Calculated properties

According to r²SCAN, harmonic, La8Ge5S (space group I-4) (element: S) has a 1D u_rms(S) at 298 K (r2SCAN) of 0.139 Å.